crystal; symmetry; system; functional; remark; result
Fe5Co3B4; Cm; -; PBEsol+DMFT; -; "max. long-lived d moment (PM state) 1.485 Bohr magnetons; largest instantaneous d-electron local moment 2.178 Bohr magnetons"
InGaAl3P5; Imm2; (010) surface, 7.8 Å film; r2SCAN+D4; -; electron affinity χ 4.2 eV
CrMn2Ga; Fm-3m, cubic; neutral manganese on the chromium site, 32-site supercell; PBEsol; doubtful; "average outward relaxation of the first-neighbor shell around the defect 0.008 Å; maximum change in position of a host atom 0.014 Å"
Sr2ScZrO6; C2/m, monoclinic; fluorine dopant on an oxygen site (3-fold site), 1/18 substitution; LDA; -; density of states within about 0.4 eV of the Fermi energy 0.716 states/eV per atom
vanadium pentoxide (V2O5); P21/c, monoclinic; nitrogen dopant on an oxygen site (site 3 of 3), 10% N doping; rVV10; doubtful; "cell parameter a 5.099 Å; c 8.117 Å; relative change in volume per atom 5.009 %"
PtPdNi2(11-20) surface; R-3m, rhombohedral; 8.0 Å thick; GAM; -; "density of states within about 0.2 eV of the Fermi energy 1.669 states/eV per atom; DOS spin polarization near EF -78.47 %; max. atomic spin moment ms 0.919 Bohr magnetons"
Ir5GaAl4; P4/mmm, tetragonal; neutral gallium on the aluminum site (site 2 of 2), 40-site supercell; HSE06; -; density of states within about 0.4 eV of the Fermi energy 0.245 states/eV per atom
Mn4AlC2As; P-6m2; Si substituting for C, 1 in 8; PBEsol+DMFT; -; "max. long-lived d moment (PM state) 1.608 Bohr magnetons; largest instantaneous d-electron local moment 2.419 Bohr magnetons"
SnTeS4; -; neutral vacant tellurium site in a sheet, 36-site supercell; r2SCAN; -; "vertical distance between the top and bottom atoms 3.195 Å; average outward relaxation of the first-neighbor shell around the defect 0.165 Å; maximum change in position of a host atom 0.396 Å"
In8P5Sb3; Pm, monoclinic; arsenic dopant on an antimony site (site 1 of 3), 1/6 substitution; OFR2; doubtful: it includes the strain energy of another functional's geometry; substitution energy E_sub -0.5 eV
FeCo3Ni3; P63/m, hexagonal; -; HSE12s; doubtful: the cells may be in different spin or electronic states, so their differences needn't come from the stated change; "density of states within about 0.4 eV of the Fermi energy 0.436 states/eV per atom; DOS spin polarization near EF -52.12 %; max. atomic spin moment ms 3.471 Bohr magnetons"
Ba2In2Bi2P; C2/m, monoclinic; -; r2SCAN; -; formation energy per atom -0.7 eV/atom
TaNbCr2Mo8; C2/m, monoclinic; -; LDA; -; density of states within about 0.4 eV of the Fermi energy 0.618 states/eV per atom
D011 nickel trialuminide; -; platinum dopant on a nickel site, 1/8 substitution; PET-OMat-S (machine-learned potential); -; substitution energy E_sub -1.0 eV
BeZnTe2(010) surface; Pna21, orthorhombic; 8.2 Å thick; PBEsol; -; theoretical direct band gap 2.426 eV
CaAg2S2(11-20) surface; P-3m1, trigonal; 10.3 Å thick; LDA; doubtful: it includes the strain energy of another functional's geometry; surface energy γ 0.8 J m⁻²
Li3Lu3Se5S; Cm; -; PET-MAD-S 1.6 (machine-learned potential); -; V/N 22 A^3/atom
Ti6Al2C; Fm-3m; -; SevenNet-0 (machine-learned potential); -; bulk modulus B0 124 GPa
La2AgSi(010) surface; P21/m, monoclinic; 8.8 Å thick; mBEEF; doubtful: it includes the strain energy of another functional's geometry; surface energy γ 0.8 J m⁻²
LaRhP; I41md, tetragonal; strontium dopant on a lanthanum site, 1/10 substitution; BEEF-vdW; -; density of states within about 0.4 eV of the Fermi energy 0.587 states/eV per atom
Ta4C2SbAs(11-20) surface; P-6m2, hexagonal; 5.0 Å thick; HSE06; -; density of states within about 0.2 eV of the Fermi energy 0.400 states/eV per atom
Rb2NaRhF6; Fm-3m, cubic; -; HSE06; -; theoretical direct band gap 4.522 eV
MnIr2Co(100) surface; I-4m2, tetragonal; 7.3 Å thick; PBEsol; doubtful; surface energy γ 3.1 J m⁻²
Sc3CuO; Cmcm; (110) surface, 6.3 Å film; HISS; -; work function Φ 3.0 eV
CaY5Se6(010) surface; C2/m, monoclinic; 18.1 Å thick; r2SCAN; -; "avg. NN distance rNN 2.846 Å; slab thickness d between the centres of the outermost atoms 16.61 Å; separation of the closest pair of atoms 2.765 Å"
Pt2PdNi4; R3m, rhombohedral; aluminum dopant on a nickel site (next to 9 Ni and 3 Pd), 25% Al doping; PBEsol; -; "density of states within about 0.4 eV of the Fermi energy 1.248 states/eV per atom; DOS spin polarization near EF -33.19 %; total magnetic moment per cell 1.824 Bohr magnetons; max. atomic spin moment ms 0.676 Bohr magnetons"
In5N3P2(11-20) surface; R3m, rhombohedral; 5.6 Å thick; LDA; -; theoretical bandgap energy 0.4 eV
AlBNP(11-20) surface; P3m1, trigonal; 7.9 Å thick; TPSS; -; electron affinity χ 3.3 eV
InGa3TeSe3; P3m1, trigonal; chlorine dopant on a selenium site (site 2 of 3), 1/12 substitution; r2SCAN+D3(BJ); doubtful: the moment doesn't fit the electron count, so bands are partly filled on this k-mesh; "total magnetic moment per cell 0.556 Bohr magnetons; max. atomic spin moment ms 0.056 Bohr magnetons"
Ta3Ru; Fm-3m; (110) surface, 9.0 Å film; PBEsol; -; density of states within about 0.2 eV of the Fermi energy 0.983 states/eV per atom
Zr4C3O; Cmmm; -; r2SCAN; -; "density of states within about 0.4 eV of the Fermi energy 0.246 states/eV per atom; G_Hill 163.9 GPa; E_VRH 396.1 GPa; Poisson's ratio (Hill) 0.209; polycrystalline longitudinal elastic wave velocity vl 8.124 km s⁻¹; transverse elastic wave velocity in the polycrystal 4.930 km s⁻¹"
Pt2NiGe4(11-20) surface; R-3m, rhombohedral; 3.9 Å thick; MACE-MPA-0 (machine-learned potential); -; surface energy γ 0.8 J m⁻²